First-principles data

At the r2SCAN+rVV10 level, the reaction SiH4 → SiH3* + H* (opening one of the surface's Si-Si bonds) on Si(100)-(2×1), with one Cl on each dimer atom (1.18 nm² cell) shows a length of the new Si-Si bond in the product of 2.36 Å and a r(H–Si) for the bond formed, product structure of 1.50 angstrom.
According to r2SCAN+rVV10, the reaction SiH3Me → SiH2Me* + H* (SiH3Me = methylsilane) on Si0.5Ge0.5(100)-(2×1), with one Cl on each dimer atom (1.22 nm² cell) (remark: one random arrangement of the alloy) has a length of the new Si-Si bond in the product of 2.36 Å and a r(H–Ge) for the bond formed, product structure of 1.56 angstrom.
At the r2SCAN+rVV10 level, the reaction SiH3CH3(g) → SiH2CH3* + H* (dissociative adsorption) at the two atoms of one dimer (bare Si and bare Si) on adsorbate-free Si(001)-(2×1) with one C atom immediately below the reaction site (lateral cell area of 2.36 nm²) shows a Si–Si distance for the bond formed in the reaction, in the product of 2.35 angstrom and a d_H-Si (new bond, final state) of 1.49 angstrom.